{"formula": "gas-phase electron-impact dissociative ionization e + GeHFCl → GeHF⁺ + Cl + 2e", "xc": "r2SCAN-D4//ωB97X-D3(BJ)", "remark": "not checked against measurements", "reaction threshold energy from thermochemistry at 0 K [eV]": 12.43}
{"formula": "electron-impact ion-pair formation from gas-phase LaH₂(NH₂) giving LaH(NH₂)⁺ and H⁻", "xc": "r2SCAN-D4//ωB97X-D3(BJ)", "remark": "not checked against measurements", "reaction threshold energy from thermochemistry at 0 K [eV]": 7.36}
{"formula": "the gas-phase dissociative electron attachment e⁻ + RuMeF → RuMe⁻ + F", "xc": "ωB97M-V//ωB97X-D3(BJ)", "remark": "not checked against measurements; spin-contaminated", "reaction threshold energy from thermochemistry at 0 K [eV]": 3.85}
{"formula": "the gas-phase ion-pair formation e⁻ + BMe2(OEt) → BMe2⁺ + OEt⁻ + e⁻", "xc": "PBE0-D3(BJ)//ωB97X-D3(BJ)", "remark": "not checked against measurements", "reaction threshold energy from thermochemistry at 0 K [eV]": 10.18}